First-principles data

[r²SCANh] KBOC (R3m, No. 160): ΔH_f = -2.58 eV/atom
[r2SCAN meta-GGA] La-Hg-Sn compound LaHgSn2 (P4/mmm, No. 123): ΔH_f = -0.55 eV/atom
[r2SCAN meta-GGA] MgCr2Se4 (magnesium chromium selenide) (Fd-3m, No. 227): ΔH_f = -1.03 eV/atom
[r2SCAN meta-GGA] Sc-Cd-In compound ScCdIn2 (P4/mmm, No. 123): ΔH_f = -0.40 eV/atom
[r2SCAN meta-GGA] Fe-Pt compound FePt4 (I4/m, No. 87): ΔH_f = -0.19 eV/atom
[r2SCAN meta-GGA] NbSbO5 (Cc, No. 9): ΔH_f = -2.01 eV/atom
[r2SCAN meta-GGA] CrTiVTe4 (Cm): ΔH_f = -0.64 eV/atom
[r²SCAN+rVV10] BaCaZr2O6 (barium calcium zirconium oxide) (I4mm, No. 107): ΔH_f = -3.57 eV/atom
[r2SCAN meta-GGA] Ag2GeTeS2 (Cc, No. 9): ΔH_f = -0.20 eV/atom
[r²SCAN+rVV10] Tl4MgI6 (thallium magnesium iodide) (Im-3m, No. 229): ΔH_f = -0.78 eV/atom
[r2SCAN meta-GGA] Na2Sr3Pd (Cmmm): ΔH_f = -0.23 eV/atom
[r²SCAN+U] CaCuV2O7 (calcium copper vanadium oxide) (P21/c, No. 14): ΔH_f = -2.33 eV/atom
[revTPSS] Ti2WCo9 (R3m): ΔH_f = -0.21 eV/atom
[r²SCAN+rVV10] chalcopyrite zinc silicon diphosphide: ΔH_f = -0.40 eV/atom; vs observed: formation enthalpy = -123.9 kJ/mol
[r2SCAN meta-GGA] NaTa3N5 (sodium tantalum nitride) (Cmcm, No. 63): ΔH_f = -1.17 eV/atom
[r²SCAN+rVV10] Sn3S4 (tin sulfide) (C2/m, No. 12): ΔH_f = -0.44 eV/atom
[r2SCAN meta-GGA] Co-Ru compound CoRu3 (Cmmm, No. 65): ΔH_f = 0.25 eV/atom
[r2SCAN meta-GGA] Mg3Au2Hg (P4/mmm): ΔH_f = -0.49 eV/atom
[r2SCAN meta-GGA] La2BiN (lanthanum bismuth nitride) (P4/nmm, No. 129): ΔH_f = -1.49 eV/atom
[r2SCAN meta-GGA] BiTiNbO6 (bismuth titanium niobium oxide) (P1, No. 1): ΔH_f = -2.63 eV/atom
[r2SCAN meta-GGA] Ca-Ni-In compound CaNiIn2 (Cmcm, No. 63): ΔH_f = -0.44 eV/atom
[r2SCAN meta-GGA] Tb2PtGa4Si2 (terbium platinum gallium silicide) (I4/mmm, No. 139): ΔH_f = -0.65 eV/atom
[r2SCAN meta-GGA] CsHoO2 (cesium holmium oxide) (P63/mmc, No. 194): ΔH_f = -2.93 eV/atom
[r2SCAN meta-GGA] K2Sr(SO4)2 (C2): ΔH_f = -2.23 eV/atom